Calculated properties

* Hf<sub>2</sub>Ag [#139]: r²SCAN elastic shear modulus 58 GPa, Young's modulus (Y) 150 GPa